Computed values

- TiZn$_2$Si (P4/mmm): PET-OMat-S (machine-learned potential) bulk modulus K 113 GPa
- PtPbAsO$_6$ (P312): MACE-MPA-0 (machine-learned potential) bulk modulus K 73 GPa
- TaFeCoSi (F-43m): HSE06 bulk modulus K 235 GPa
- HfNbC (Fmmm): PET-OMat-S (machine-learned potential) bulk modulus K 215 GPa
- In3GaAl2N6 (P3m1): PET-OMAD-S (machine-learned potential) bulk modulus K 156 GPa
- HfZrTa2N2 (Imma): PET-OMat-S (machine-learned potential) bulk modulus K 207 GPa
- KMgBiBr$_6$ (P312): GGA-PBEsol bulk modulus K 13 GPa
- Cd$_5$ZnS$_4$Se$_2$ (P3m1): GGA-PBEsol bulk modulus K 59 GPa